We ran SevenNet-l3i5 (machine-learned potential) on MgZn3Se2Te2 (space group Pmm2) and found that its atomic volume is 28 Å3/atom.
We ran DFT-PBEsol on AlInO₂Sr₆ (space group Fm3̄m) and found that its atomic volume is 27 Å3/atom.
When Cu2ZnBr4 (space group I-42m) is calculated with DFT-r2SCAN, the enthalpy of formation is -0.7 eV/atom.
We ran r2SCAN+SOC on neutral yttrium on the tin site in Al₄SnY (space group F4̄3m) (48-atom cell) and found that its electronic density of states near the Fermi level (within about 0.4 eV) is 0.520 states/eV per atom.